DFT results

LDA run on Pb3PtS7Te (space group R3m) (remark: doubtful: it includes the strain energy of another functional's geometry) finished: enthalpy of formation = -0.20 eV per atom
HSE06 run on FeCo4Ga3 (space group P4/mmm) finished: computed bandgap energy = 0.00 eV
PET-OMat-S (machine-learned potential) run on Ba2CaMg6Sb6 (space group P-31m) finished: enthalpy of formation = -0.73 eV per atom
LDA run on Ni2CuAl3 (space group P-3m1) finished: enthalpy of formation = -0.57 eV per atom
r²SCAN run on Ta2O5 (space group Pmmn), +3% biaxial strain in the (001) plane finished: ε∞ (isotropic average) = 4.930, long-wavelength index of refraction (isotropic average) = 2.220; vs measured: unstrained Ta2O5 (phase not stated): electronic permittivity = 4.84 (refractive index squared), refractive index = 2.24 (single crystal, at 514.5 nm)
PET-OMAD-S (machine-learned potential) run on ZnAl3 (space group P-6m2) (remark: without LO-TO splitting) finished: ω_max(Γ) = 289 cm-1
PBEsol run on MgPtTe (space group F-43m) finished: elastic Debye temperature θD = 221.9 K
PBEsol run on Sc2GaP (space group Cmcm), -1% biaxial strain in the (001) plane (remark: without LO-TO splitting) finished: ω_max(Γ) = 390 cm-1
r2SCAN+D3(BJ)-ATM run on Li2Ga2S3Se (space group C2) finished: static relative permittivity = 7.5
LDA run on Sn5C (space group P3m1) finished: computed bandgap energy = 0.00 eV
AM05 run on SnZrBr6 (space group R-3) finished: elastic constant C13 = 8.57 GPa, elastic constant C33 = 26.46 GPa, elastic constant C44 = 13.95 GPa, Poisson's ratio (Voigt–Reuss–Hill average) = 0.174, longitudinal wave speed cL in a polycrystal = 2.316 km s⁻¹, transverse wave speed cT in a polycrystalline solid = 1.455 km s⁻¹
PBEsol run on CaGa3Ge (space group Cm) finished: enthalpy of formation = -0.33 eV per atom